DFT results

Compound  Case  Functional  Remark  Quadrupole coupling C_Q of ⁶⁷Zn [MHz]
melt-quenched amorphous InGaZnO₄ (quench rate 270 K/ps)  Zn atom (bonded to 4 O; 3.54 Å from the defect) at interstitial H (charge -1; as H on metal; nearest metals Zn at 1.6 Å, In at 1.8 Å, Ga at 2.5 Å, Zn at 3.0 Å and In at 3.2 Å)  LAK on r²SCAN geometries  such values missed their lab check; a learned potential made the glass; usually not the lowest form at this charge  20.4